CrCsN2 [Fd-3m] was studied in r²SCAN, where its bulk modulus equals 113 GPa.

C40F37In23 [P1] (no spin) was studied in r2SCAN+rVV10, where its bulk modulus equals 64 GPa.